[PW91] ordered SnS1.25Se0.75, free-standing 2D crystal, in-plane uniaxial ε = +0.5%, ⊥ shortest lattice translation (remark: doubtful): VBM depth below vacuum = 6.19 eV
[MACE-MPA-0+D3(BJ) (machine-learned potential)] ordered MoSe1.5Te0.5 (P3m1), -0.5% uniaxial strain parallel to [11-20] (remark: without LO-TO splitting): highest-frequency Γ mode without LO–TO splitting = 330 cm^-1
[PBEsol] ordered NiGe0.25Si0.75 (Pm): heat of formation = -0.53 eV/atom
[HSE06] In2AlAs3 (P3m1): calculated E_g = 0.66 eV
[PBE] ordered W0.75Mo0.25Se2 (Pmm2), +3.6% uniaxial strain parallel to [010] (remark: doubtful): electron band mass = 0.78 m_e
[PBE] Pb2SSe (R-3m): heat of formation = -0.55 eV/atom
[PBEsol] dicalcium germanate (P-3m1): energy relative to the P21/c phase = 143.2 meV/atom
[optB88-vdW] Sn3C2Ge (P63mc), -0.75% biaxial strain in the (0001) plane: electronic DOS in a window of about ±0.4 eV centered on the Fermi energy = 0.222 states/eV per atom
[PBE] h-boron nitride, shear strain of +0.75% between the [11-20] and [1-100] directions: electron band mass = 0.53 m_e
[SCAN] B6N5As (Cm): electron band mass = 0.44 m_e
[PBE] MoNbCN (R3m): electronic DOS in a window of about ±0.2 eV centered on the Fermi energy = 0.394 states/eV per atom
[PET-OMat-S (machine-learned potential)] AlVC2 (P3m1): atomic volume = 10.8 Å³/atom
[MACE-MPA-0 (machine-learned potential)] HfSn3Te8 (R-3m): atomic volume = 34.8 Å³/atom
[PBEsol] ZrTi2PdSi4 (Pm), +3% uniaxial strain along [010], other dimensions held: strain energy per atom = 8.974 meV/atom, applied uniaxial stress (σ > 0 for tension) = 6.353 GPa
[PBE] In2PAs (P-4m2): theoretical density = 4.969 g/cc, nearest-neighbor distance averaged over all atoms = 2.623 Å, lattice constant a = 4.297 Å, lattice parameter c = 12.15 Å, ⟨d_NN⟩ (In site, 4-fold coordination) = 2.631 Å
[r2SCAN+D3(BJ)] NaSr2SiBr (P4mm), on the lattice of NaSr2SiI: electronic DOS in a window of about ±0.2 eV centered on the Fermi energy = 0.125 states/eV per atom
[r2SCAN] Y3Pd4 (R-3), +3% uniaxial strain parallel to [0001]: lattice constant a = 13.07 Å, lattice parameter c = 5.905 Å, theoretical density = 7.895 g/cc, nearest-neighbor distance averaged over all atoms = 2.852 Å, distance from yttrium to the closest atom in its first coordination shell = 2.841 Å, longest Y bond length in the first coordination shell = 3.467 Å
[PBEsol] YNbCoAu (Amm2), 12 GPa: mean Fermi velocity ⟨v_F⟩ = 3.339 10⁵ m/s
[PBEsol] Nb6CP5 (P2/m), 6 GPa: lattice constant a = 6.050 Å, cell parameter along the b axis = 3.374 Å, lattice parameter c = 8.639 Å, theoretical density = 6.822 g/cc, nearest-neighbor distance averaged over all atoms = 2.349 Å, distance from carbon to the closest atom in its first coordination shell = 2.141 Å
[LDA] CrTaSe2Te2 (P-6m2) (remark: not the ground state): electronic DOS in a window of about ±0.2 eV centered on the Fermi energy = 0.807 states/eV per atom, spin polarisation near the Fermi level = 34.66 %, largest single-site spin moment (m_max) = 2.228 Bohr magnetons
[LDA] trigonal tellurium, -1.5% (10-10) biaxial strain: min. optical phonon freq. at Γ (imag. as negative) = 76.70 cm^-1
[SevenNet-0 (machine-learned potential)] ordered Ta0.25Nb0.75C (Pm-3m): min. optical phonon freq. at Γ (imag. as negative) = 77.31 cm^-1
[LDA] InBP2 (P-4m2): atomic volume = 17.2 Å³/atom
[LDA] TlGaSeTe (Fmmm): calculated E_g = 0.19 eV